Calculated properties

| Compound | System | Functional | Remark | Increase in s-electron count within the atomic sphere relative to the same atom without the defect |
|---|---|---|---|---|
| amorphous InGaZnO4 of low density (5.24 g/cm³) | In atom (with a share of the trapped electrons; neighbours O at 2.06, 2.14 and 2.17 Å; nearest metal In at 2.84 Å; 1.57 Å from the defect) at an O vacancy with one H 4.2 Å away (charge -1; as H on metal; the missing O was bonded to 2 In and 1 Zn; the metals nearest to the vacant site are In at 1.6 Å, In at 1.8 Å, Zn at 2.2 Å, Zn at 2.6 Å and In at 3.4 Å) | r2SCAN | a learned potential made the glass; metals trap two of the electrons, and in HSE06 such forms are almost never as stable as charge +1 | 0.14 |
| amorphous oxide of Ga and Zn in the atomic ratio 1:2 | Zn atom (with a share of the trapped electrons; neighbours O at 2.01, 2.04 and 2.08 Å; nearest metal Zn at 2.50 Å; 1.87 Å from the defect) at an O vacancy with one H 3.9 Å away (charge -1; as H on metal; the missing O was bonded to 4 Zn; the metals nearest to the vacant site are Zn at 1.6 Å, Zn at 1.8 Å, Zn at 1.9 Å, Zn at 2.1 Å and Zn at 2.9 Å) | r2SCAN | a learned potential made the glass; it may ionize in a larger cell; metals trap two of the electrons, and in HSE06 such forms are almost never as stable as charge +1 | 0.08 |
| amorphous Ga2O3 | Ga atom (with a share of the trapped electrons; neighbours O at 1.87, 1.89 and 1.89 Å; nearest metal Ga at 2.41 Å; 3.21 Å from the defect) at interstitial H (charge -1; as a hydroxyl; nearest metals Ga at 2.4 Å, Ga at 2.6 Å, Ga at 2.6 Å, Ga at 2.7 Å and Ga at 2.8 Å) | r2SCAN | a learned potential made the glass; metals trap two of the electrons; includes a lasting rearrangement of the glass | 0.09 |
| non-crystalline In–Ga–Zn oxide with [In]:[Ga]:[Zn] = 2:1:3 | Zn atom (with a share of the trapped electrons; neighbours O at 1.95 and 2.01 Å; nearest metal Zn at 2.43 Å; 1.57 Å from the defect) at an O vacancy (charge 0; the missing O was bonded to 1 In, 1 Ga and 2 Zn; nearest metals Zn at 1.6 Å, Zn at 1.6 Å, In at 2.0 Å, Ga at 2.3 Å and Zn at 3.3 Å) | r2SCAN | a learned potential made the glass | 0.15 |
| amorphous oxide of In and Zn in the atomic ratio 1:3 | Zn atom (with a share of the trapped electrons; neighbours O at 1.98, 2.03 and 2.08 Å; nearest metal Zn at 2.49 Å; 2.49 Å from the defect) at interstitial H (charge -1; as a hydroxyl; nearest metals Zn at 2.2 Å, Zn at 2.4 Å, Zn at 2.5 Å, Zn at 2.5 Å and Zn at 2.6 Å) | r2SCAN | a learned potential made the glass; it may ionize in a larger cell; metals trap two of the electrons, and in HSE06 such forms are almost never as stable as charge +1 | 0.08 |
| non-crystalline In–Ga–Zn oxide with [In]:[Ga]:[Zn] = 3:1:1 | In atom (with a share of the trapped electrons; neighbours O at 2.14, 2.14 and 2.17 Å; nearest metal Ga at 2.65 Å; 1.52 Å from the defect) at an O vacancy (charge 0; the missing O was bonded to 1 In and 2 Ga; nearest metals In at 1.5 Å, Ga at 1.6 Å, Ga at 2.4 Å, Zn at 2.7 Å and In at 3.4 Å) | r2SCAN | a learned potential made the glass | 0.16 |
| amorphous Ga-Zn oxide (Ga:Zn = 2:1) | Zn atom (with a share of the trapped electrons; neighbours O at 1.90, 1.97 and 2.03 Å; nearest metal Ga at 2.46 Å; 1.51 Å from the defect) at an O vacancy (charge 0; the missing O was bonded to 2 Ga and 1 Zn; nearest metals Zn at 1.5 Å, Ga at 1.6 Å, Ga at 1.8 Å, Ga at 3.1 Å and Ga at 3.3 Å) | r2SCAN | a learned potential made the glass | 0.06 |
| amorphous In-Ga-Zn oxide (In:Ga:Zn = 1:1:2) | Zn atom (with a share of the trapped electrons; neighbours O at 1.94, 2.05 and 2.23 Å; nearest metal In at 2.68 Å; 1.95 Å from the defect) at an O vacancy with one H 4.8 Å away (charge -1; as H on metal; the missing O was bonded to 1 In and 2 Zn; the metals nearest to the vacant site are In at 1.4 Å, Zn at 2.0 Å, Zn at 2.5 Å, Zn at 3.1 Å and Zn at 3.3 Å) | r2SCAN | a learned potential made the glass; metals trap two of the electrons, and in HSE06 such forms are almost never as stable as charge +1 | 0.05 |
| amorphous In-Ga-Zn oxide (In:Ga:Zn = 10:1:1) | In atom (with a share of the trapped electrons; neighbours O at 2.06, 2.14, 2.15 and 2.45 Å; nearest metal In at 2.85 Å; 2.05 Å from the defect) at an O vacancy (charge 0; the missing O was bonded to 3 In and 1 Zn; nearest metals In at 2.1 Å, In at 2.1 Å, Zn at 2.6 Å, In at 2.9 Å and Zn at 3.7 Å) | r2SCAN | a learned potential made the glass | 0.07 |
| amorphous oxide of In and Ga in the atomic ratio 1:1 | In atom (with a share of the trapped electrons; neighbours O at 2.12, 2.15, 2.21 and 2.33 Å; nearest metal Ga at 2.63 Å; 1.85 Å from the defect) at an O vacancy (charge 0; the missing O was bonded to 1 In and 2 Ga; nearest metals Ga at 1.4 Å, In at 1.9 Å, Ga at 2.2 Å, In at 3.6 Å and Ga at 3.7 Å) | r2SCAN | a learned potential made the glass | 0.11 |
| non-crystalline In–Ga–Zn oxide with [In]:[Ga]:[Zn] = 1:1:4 | Ga atom (with a share of the trapped electrons; neighbours O at 1.86, 1.88 and 2.05 Å; nearest metal Zn at 2.41 Å; 2.38 Å from the defect) at an O vacancy holding one H (charge -1; as H on metal; the missing O was bonded to 2 Ga and 2 Zn; nearest metals Zn at 1.3 Å, Ga at 1.9 Å, Ga at 2.4 Å, Zn at 2.5 Å and Zn at 2.9 Å) | r2SCAN | a learned potential made the glass; metals trap two of the electrons, and in HSE06 such forms are almost never as stable as charge +1 | 0.14 |
| amorphous In-Ga oxide (In:Ga = 1:5) | Ga atom (with a share of the trapped electrons; neighbours O at 1.91, 1.92 and 1.96 Å; nearest metal Ga at 2.48 Å; 1.51 Å from the defect) at an O vacancy (charge 0; the missing O was bonded to 3 Ga; nearest metals Ga at 1.5 Å, Ga at 1.5 Å, Ga at 3.4 Å, Ga at 3.7 Å and Ga at 3.7 Å) | r2SCAN | a learned potential made the glass; includes a lasting rearrangement of the glass | 0.16 |
| non-crystalline In–Ga–Zn oxide with [In]:[Ga]:[Zn] = 5:1:6 | Zn atom (with a share of the trapped electrons; neighbours O at 2.05, 2.13 and 2.17 Å; nearest metal Zn at 2.60 Å; 1.56 Å from the defect) at an O vacancy (charge 0; the missing O was bonded to 4 Zn; nearest metals Zn at 1.5 Å, Zn at 1.6 Å, Zn at 1.7 Å, Zn at 2.9 Å and Zn at 3.2 Å) | r2SCAN | a learned potential made the glass | 0.10 |
| amorphous oxide of In and Ga in the atomic ratio 1:2 | In atom (with a share of the trapped electrons; neighbours O at 2.12, 2.14, 2.20 and 2.27 Å; nearest metal In at 2.78 Å; 6.19 Å from the defect) at interstitial H (charge -1; as a hydroxyl; nearest metals Ga at 2.3 Å, Ga at 2.5 Å, Ga at 2.5 Å, Ga at 2.6 Å and In at 3.0 Å) | r2SCAN | a learned potential made the glass; metals trap two of the electrons, and in HSE06 such forms are almost never as stable as charge +1; includes a lasting rearrangement of the glass | 0.14 |
| non-crystalline In–Ga–Zn oxide with [In]:[Ga]:[Zn] = 1:3:6 | Zn atom (with a share of the trapped electrons; neighbours O at 1.96, 2.02 and 2.03 Å; nearest metal Zn at 2.51 Å; 2.81 Å from the defect) at interstitial H (charge -1; as a hydroxyl; nearest metals Zn at 2.3 Å, Zn at 2.3 Å, Zn at 2.6 Å, Zn at 2.7 Å and In at 2.8 Å) | r2SCAN | a learned potential made the glass; metals trap two of the electrons, and in HSE06 such forms are almost never as stable as charge +1 | 0.06 |
| amorphous oxide of Ga and Zn in the atomic ratio 5:1 | Ga atom (with a share of the trapped electrons; neighbours O at 1.88, 1.91 and 1.94 Å; nearest metal Ga at 2.76 Å; 1.49 Å from the defect) at an O vacancy with one H 2.4 Å away (charge -1; as H on metal; the missing O was bonded to 3 Ga; the metals nearest to the vacant site are Ga at 1.5 Å, Ga at 1.7 Å, Ga at 2.1 Å, Ga at 3.1 Å and Zn at 3.4 Å) | r2SCAN | a learned potential made the glass; metals trap two of the electrons | 0.10 |